At the hybrid DFT (HSE06) level, Ba6Y2Ga4O15 (P2/c) shows a net moment of 0.0 μB/atom.

At the DFT (r2SCAN) level, Ba24TiNb15O64 (R3m) (remark: the magnetic order is undecided) shows a net moment of 0.0 μB/atom.

According to r2SCAN+rVV10, In2ZrSe3 (P21/m) has a net moment of 0.0 μB/atom.

At the DFT (r2SCAN) level, LiLa4NiO8 (Cmmm) shows a net moment of 0.0 μB/atom.

According to r2SCAN+rVV10, Cu2GeTe2Se (Cmc21) has a net moment of 0.0 μB/atom.

According to DFT (r2SCAN), HfPdSi (Pnma) has a net moment of 0.0 μB/atom.

According to DFT (r2SCAN), MgPtZn (Cmcm) has a net moment of 0.0 μB/atom.

According to r2SCAN+rVV10, Ag2MgSiSe4 (I-4) has a net moment of 0.0 μB/atom.

At the DFT (r2SCAN) level, SmBN2 (R-3c) (remark: 4f moments left out) shows a net moment of 0.0 μB/atom.

According to DFT (r2SCAN), Cu2HgGeTeS3 (Cm) has a net moment of 0.0 μB/atom.

According to DFT (r2SCAN), ordered Mg0.5Cd0.5SnP2 (I-4) has a net moment of 0.0 μB/atom.

At the DFT (r2SCAN) level, CoGeTe (Pbca) shows a net moment of 0.0 μB/atom.

According to r2SCAN+rVV10, stannous bromide (Pnma) has a net moment of 0.0 μB/atom.

According to r2SCAN+rVV10, CsAgSe4 (P212121) has a net moment of 0.0 μB/atom.

At the r2SCANh level, Y7V8WO32 (I-4) (remark: the magnetic order is undecided) shows a net moment of 0.1 μB/atom.

According to DFT (r2SCAN), hexagonal YPdAl (P-62m) has a net moment of 0.0 μB/atom.

At the r2SCAN+rVV10 level, V5B6 (Cmmm) shows a net moment of 0.0 μB/atom.

At the r2SCAN+rVV10 level, Hg3Cd8OsTe12 (P1) shows a net moment of 0.0 μB/atom.

According to r2SCAN+rVV10, KCuTe (P63/mmc) has a net moment of 0.0 μB/atom.

At the DFT (r2SCAN) level, AuTaS2 (P-6m2) shows a net moment of 0.0 μB/atom.

According to DFT (r2SCAN), La2Pd3Ga2 (Cmcm) has a net moment of 0.0 μB/atom.

According to DFT (r2SCAN), LaMg6Ge2 (P-3m1) has a net moment of 0.0 μB/atom.

At the DFT (r2SCAN) level, Sm3GaS6 (Cmc21) (remark: 4f moments left out) shows a net moment of 0.0 μB/atom.

According to DFT (r2SCAN), ZrAu2 (I4/mmm) (remark: the magnetic order is undecided) has a net moment of 0.1 μB/atom.